DFT results

| crystal | case | method | remark | In 3d core-level shift (CLS) from the mean In binding energy in the pristine film [eV] |
|---|---|---|---|---|
| amorphous InGaZnO4 of low density (5.53 g/cm³) | In atom (with a share of the trapped electrons; neighbours O at 2.12, 2.26, 2.29 and 2.48 Å; nearest metal In at 2.89 Å; 1.85 Å from the defect) at an O vacancy (charge 0; the missing O was bonded to 2 In and 1 Ga; nearest metals In at 1.9 Å, In at 2.0 Å, Ga at 2.9 Å, Zn at 3.9 Å and Zn at 4.0 Å) | r2SCAN ΔSCF | not checked against measurements; a learned potential made the glass | -0.07 |